rev-vdW-DF2 predicts that SiH3(ads) on Ru(0001) with an initial acetylacetonate coverage of 1.9 per nm² (1.59 nm² cell, acac: acetylacetonate) (remark: this method missed its lab check on clean surfaces; a bond is so stretched that an adsorbate may be little more than its pieces) has a formation energy (against SiH4(g) and H2(g)) of -2.33 eV. HISS gives a-InGaZnO4 with interstitial O (at a site where it rests at charge 0 as a peroxide ion, with O bonded to Zn at 2.05 Å, Ga at 2.07 Å, and O bonded to Ga at 1.95 Å, Zn at 2.10 Å, In at 2.28 Å, Fermi level at the conduction band minimum, against ½O2) (remark: a learned potential made the glass; not checked against measurements, and a related check on crystals missed; a single hole may be bound too weakly; one site in one model) a formation energy (charge -1) of -0.50 eV. RPBE//rev-vdW-DF2 gives NCCN on the (321) surface of molybdenum (remark: the same calculation in rev-vdW-DF2 missed its lab check) a formation energy (against NH3(g), CH4(g) and H2(g)) of 3.60 eV.